Crystal  Space group  System  Method  Average volume per atom [Å3/atom]
rhombohedral LaAuGa2  R-3m  -  r2SCAN+SOC  22.1
monoclinic Ba2Cu2HfS5  C2/m  -  DFT (PBEsol)  21.2
trigonal TiSn3S3Se5  P3m1  +0.8% uniaxial strain along [1-100]  PET-MAD-S 1.6+D3(BJ) (machine-learned potential)  24.1
tetragonal WZnAl2  I-4m2  +1% biaxial strain in the (001) plane  r2SCAN+rVV10  14.6
orthorhombic W2Nb  Cmcm  -  PET-OMAD-S (machine-learned potential)  16.3
tetragonal InGaN2  P-4m2  -  r2SCAN meta-GGA  13.4
orthorhombic Si2CGe  Pmm2  -2.25% uniaxial strain along [010]  vdW-DF  16.4
monoclinic Mg2Zn2SnGeO8  C2/m  -  WC  11.1
orthorhombic CuSb2  Pnnm  -  HSE06 hybrid DFT  23.1
ScLa2Y  P4/mmm  -  OFR2  32.3
ScHfMo4  F-43m  -  HSE06 hybrid DFT  17.8
trigonal SnGe2  P-3m1  -0.5% biaxial strain in the (0001) plane  GFN1-xTB (tight binding)  26.9
cubic CaCd3O4  Pm-3m  -  PET-MAD-S 1.6 (machine-learned potential)  13.2
orthorhombic ZrPSe  Immm  -  r2SCAN+SOC  19.4
rhombohedral BiAlO3  -  -  r2SCAN+D3(BJ)  11.0
orthorhombic KRbO2  Imm2  -  r2SCAN meta-GGA  20.7